DFT results

Crystal; Space group; Functional; C44 [GPa]; ν_H; Longitudinal wave velocity of the polycrystalline aggregate [km s⁻¹]; Transverse acoustic velocity v_T in polycrystalline form [km s⁻¹]; Debye temperature Θ_D from the average sound velocity [K]
SbSc3O6; R3; SevenNet-l3i5+D3(BJ) (machine-learned potential); 60.45; 0.305; 6.413; 3.395; 487.4